First-principles data

1. OsAl [Pm-3m], K on Al's site: RPBE on r²SCAN geometries (remark: not checked against measurements) K impurity formation energy, referenced to bulk K and bulk Al 8.57 eV
2. niobium diboride (NbB2) [P6/mmm], Mo substituting for Nb: optB86b-vdW on r²SCAN geometries (remark: not checked against measurements) Mo impurity formation energy, referenced to bulk Mo and bulk Nb 1.39 eV
3. iridium oxide (IrO2) [P42/mnm], Si interstitial: RPBE on r²SCAN geometries (remark: not checked against measurements) dissolution energy of Si, referenced to bulk Si 0.80 eV
4. molybdenum disilicide (MoSi2) [I4/mmm], Os substituting for Mo, chemical potentials bounded by the elemental phases or spontaneous vacancy formation, competing compounds not considered: optB86b-vdW on r²SCAN geometries (remark: not checked against measurements; may not be converged with the cell's size) solution energy of Os under Mo-rich conditions, relative to bulk Os 0.87 eV, solution energy of Os under Si-rich conditions, relative to bulk Os -0.51 eV
5. zirconium diboride (ZrB2) [P6/mmm], Bi substituting for B, chemical potentials bounded by the elemental phases or spontaneous vacancy formation, competing compounds not considered: RPBE on r²SCAN geometries (remark: not checked against measurements; may not be converged with the cell's size) solution energy of Bi under Zr-rich conditions, relative to bulk Bi 8.43 eV, solution energy of Bi under B-rich conditions, relative to bulk Bi 9.92 eV
6. Nb4N3 [I4/mmm], Ag interstitial: optB86b-vdW on r²SCAN geometries (remark: not checked against measurements) dissolution energy of Ag, referenced to bulk Ag 5.56 eV
7. amorphous GeSe2, one triplet O2 molecule, at one cell's lowest site, centred 3.39 Å from the nearest atom of the undisturbed glass, closest contact O to Se 3.38 Å: r²SCAN+rVV10 (remark: not checked against measurements; a learned potential made the glass; the search can miss sites where the gas takes an electron or reacts) energy of solution from the gas phase (negative if energetically favourable) -0.25 eV, ZPE correction to E_sol 0.02 eV
8. Ta2AlC [P63/mmc], Li substituting for Al: PBEsol on r²SCAN geometries (remark: not checked against measurements) Li impurity formation energy, referenced to bulk Li and bulk Al 1.21 eV
9. Sn_i in Si-rich a-SiN:H with 13 at.% H, total cell charge 0, mean over cells of the lowest-energy site: PBEsol on r²SCAN geometries (remark: not checked against measurements; the glass is a bond-switching model) dissolution energy relative to bulk Sn 1.40 eV, incorporation energy relative to an isolated Sn atom -2.17 eV
10. CoSi2 [Fm-3m], interstitial Ir: PBEsol on r²SCAN geometries (remark: not checked against measurements; it pushes an atom of Co off its site) dissolution energy of Ir, referenced to bulk Ir -0.68 eV
11. IrSi [Pnma], Mo on Ir's site: r²SCAN (remark: not checked against measurements) Mo impurity formation energy, referenced to bulk Mo and bulk Ir 1.44 eV
12. Al3Sc [Pm-3m], Zr on Sc's site, rich limits set by the pure elements or spontaneous vacancies, ignoring other compounds: r²SCAN (remark: not checked against measurements) solution energy of Zr under Al-rich conditions, relative to bulk Zr -2.12 eV, solution energy of Zr under Sc-rich conditions, relative to bulk Zr -0.15 eV
13. an extra Rh atom in amorphous Hf2Si2O5N2, charge 0, mean over cells' lowest sites: r²SCAN+rVV10 on r²SCAN geometries (remark: not checked against measurements; a learned potential made the glass) dissolution energy relative to bulk Rh 1.94 eV, incorporation energy relative to an isolated Rh atom -3.85 eV
14. tantalum disilicide (TaSi2) [P6222], Sb substituting for Ta: optB86b-vdW on r²SCAN geometries (remark: not checked against measurements) Sb impurity formation energy, referenced to bulk Sb and bulk Ta 5.71 eV
15. TaN [P-62m], Sn on Ta's site, the lowest of the inequivalent sites, rich limits set by the pure elements or spontaneous vacancies, ignoring other compounds: optB86b-vdW on r²SCAN geometries (remark: not checked against measurements; may not be converged with the cell's size) solution energy of Sn under Ta-rich conditions, relative to bulk Sn 3.96 eV, solution energy of Sn under N-rich conditions, relative to bulk Sn 1.28 eV
16. Ni2Si [Pnma], Cu on Ni's site, the lowest of the inequivalent sites: r²SCAN (remark: not checked against measurements) Cu impurity formation energy, referenced to bulk Cu and bulk Ni 0.76 eV
17. titanium disilicide (TiSi2) [Cmcm], iodine trapped by the titanium vacancy, I adjacent to 10 Si and 3 Ti, one Si_Ti antisite formed by Si vacating its own site, E_f(vacancy) included, I source: HI (releasing H2), reference state for removed Ti: pure element: r²SCAN+rVV10 on rescaled r²SCAN geometries (remark: not checked against measurements) solution energy E_sol excluding zero-point energy 8.35 eV, E_sol incl. r2SCAN ZPE 8.37 eV
18. Ni2Al3 [P-3m1], Re substituting for Al, lowest-energy inequivalent site: optB86b-vdW on r²SCAN geometries (remark: not checked against measurements) Re impurity formation energy, referenced to bulk Re and bulk Al 2.58 eV
19. WC [P-6m2], In on W's site: RPBE on r²SCAN geometries (remark: not checked against measurements) In impurity formation energy, referenced to bulk In and bulk W 5.93 eV
20. a-Ta2O5, one Ne atom, most stable location in one simulation box, center-to-nearest-atom distance in undisturbed glass: 2.55 Å, shortest contact: Ne···O 2.63 Å: PBE0-D3(BJ) on r²SCAN+rVV10 geometries (remark: not checked against measurements; a learned potential made the glass) energy of solution from the gas phase (negative if energetically favourable) 0.05 eV
21. trimolybdenum silicide (Mo3Si) [Pm-3n], Pt substituting for Mo: optB86b-vdW on r²SCAN geometries (remark: not checked against measurements) Pt impurity formation energy, referenced to bulk Pt and bulk Mo 1.24 eV
22. hafnium carbide (HfC) [Fm-3m], Ga substituting for Hf: PBEsol on r²SCAN geometries (remark: not checked against measurements) Ga impurity formation energy, referenced to bulk Ga and bulk Hf 5.94 eV
23. rhodium silicide (RhSi) [Pnma], Fe substituting for Si, chemical potentials bounded by the elemental phases or spontaneous vacancy formation, competing compounds not considered: optB86b-vdW on r²SCAN geometries (remark: not checked against measurements) solution energy of Fe under Rh-rich conditions, relative to bulk Fe 1.19 eV, solution energy of Fe under Si-rich conditions, relative to bulk Fe 2.75 eV
24. diniobium nitride (Nb2N) [P-31m], Mg substituting for Nb, chemical potentials bounded by the elemental phases or spontaneous vacancy formation, competing compounds not considered: r²SCAN (remark: not checked against measurements) solution energy of Mg under Nb-rich conditions, relative to bulk Mg 1.14 eV, solution energy of Mg under N-rich conditions, relative to bulk Mg -0.44 eV
25. zirconium (Zr) [P63/mmc], substitutional Ge atom: RPBE on r²SCAN geometries (remark: not checked against measurements) dissolution energy of Ge, referenced to bulk Ge -0.95 eV
26. a-Hf2Si2O5N2, one Ar atom, most stable location in one simulation box, center-to-nearest-atom distance in undisturbed glass: 2.55 Å, shortest contact: Ar···O 2.77 Å: rev-vdW-DF2 on r²SCAN+rVV10 geometries (remark: not checked against measurements; a learned potential made the glass) energy of solution from the gas phase (negative if energetically favourable) 0.96 eV
27. a-As2Se3, one HF molecule, most stable location in one simulation box, center-to-nearest-atom distance in undisturbed glass: 3.04 Å, shortest contact: H···Se 2.23 Å: rev-vdW-DF2 on r²SCAN+rVV10 geometries (remark: not checked against measurements; a learned potential made the glass) energy of solution from the gas phase (negative if energetically favourable) -0.51 eV
28. zirconium disilicide (ZrSi2) [Cmcm], K substituting for Si, lowest-energy inequivalent site, rich limits bounded by the elemental phases or spontaneous vacancy formation, competing compounds not considered: optB86b-vdW on r²SCAN geometries (remark: not checked against measurements) solution energy of K under Zr-rich conditions, relative to bulk K 2.99 eV, solution energy of K under Si-rich conditions, relative to bulk K 3.99 eV
29. zinc interstitial in amorphous MgSiO3, total charge +1, EF halfway between the band edges, sample mean over cells with the metal at each cell's lowest-energy site: HSE06 on r²SCAN geometries (remark: not checked against measurements; a learned potential made the glass) incorporation energy relative to an isolated Zn atom -0.60 eV
30. TiSi [Pnma], Cd on Si's site, rich limits set by the pure elements or spontaneous vacancies, ignoring other compounds: r²SCAN (remark: not checked against measurements) solution energy of Cd under Ti-rich conditions, relative to bulk Cd 1.07 eV, solution energy of Cd under Si-rich conditions, relative to bulk Cd 2.68 eV
31. RuSi [Pm-3m], Ag on Ru's site, rich limits set by the pure elements or spontaneous vacancies, ignoring other compounds: r²SCAN (remark: not checked against measurements; may not be converged with the cell's size) solution energy of Ag under Ru-rich conditions, relative to bulk Ag 3.19 eV, solution energy of Ag under Si-rich conditions, relative to bulk Ag 2.92 eV
32. Ta4N5 [I4/m], Cd interstitial: PBEsol on r²SCAN geometries (remark: not checked against measurements) dissolution energy of Cd, referenced to bulk Cd 4.32 eV